Calculated properties

C<sub>2</sub>H<sub>6</sub>I<sub>5</sub>SeTa (Cmc2<sub>1</sub>, orthorhombic) by HSE06+D3(BJ) -> electron effective mass m* 1.82 m0
NaCdPS4 (I-4) by WC -> electron effective mass m* 0.49 m0
Hg<sub>3</sub>GeO<sub>4</sub> (P1, triclinic) by r2SCAN+rVV10 -> electron effective mass m* 0.58 m0
Rb<sub>2</sub>MoOCl<sub>5</sub> (I4mm, tetragonal), +2% biaxial strain in the (110) plane, other dimensions held by DFT-LDA (remark: doubtful) -> electron effective mass m* 1.72 m0
magnesium cadmium zinc oxide (MgCdZn<sub>4</sub>O<sub>6</sub>) (P3m1, trigonal) by TASK -> electron effective mass m* 0.32 m0
BaBF<sub>5</sub> (Pmn2<sub>1</sub>, orthorhombic) by rSCAN -> electron effective mass m* 0.58 m0
aluminum niobium vanadium oxide (Al<sub>2</sub>NbVO<sub>8</sub>) (Pmma, orthorhombic) by GGA-PBEsol (remark: doubtful) -> electron effective mass m* 3.71 m0
Ga<sub>5</sub>N<sub>3</sub>As<sub>2</sub> (C2, monoclinic) by r2SCAN meta-GGA -> electron effective mass m* 0.09 m0
In2AlP2As (P3m1), -1.6% biaxial strain in the (0001) plane by GGA-PBEsol -> electron effective mass m* 0.07 m0
Na<sub>2</sub>MgCl<sub>2</sub>Br<sub>2</sub> (Cmmm, orthorhombic) by GGA-PBEsol -> electron effective mass m* 0.35 m0
MgHfSi<sub>2</sub>O<sub>7</sub> (C2, monoclinic) by mBJ -> electron effective mass m* 1.55 m0
MgPb<sub>4</sub>S<sub>2</sub>Se<sub>3</sub> (R3m, rhombohedral) by r2SCAN meta-GGA -> electron effective mass m* 0.69 m0
potassium sodium silver oxide (KNa<sub>2</sub>AgO<sub>2</sub>) (I4/mmm, tetragonal) by r2SCAN meta-GGA -> electron effective mass m* 0.91 m0
Zr3Si5C8 (P3m1) by SCAN -> electron effective mass m* 0.88 m0
Sr<sub>3</sub>Bi<sub>2</sub>Se<sub>4</sub>Te<sub>2</sub> (R-3m, rhombohedral) by HSE06+D3(BJ) -> electron effective mass m* 0.19 m0
C16H4Cl4N4 (P-1), -0.5% biaxial strain in the (010) plane by r2SCAN+D3(BJ) -> electron effective mass m* 3.87 m0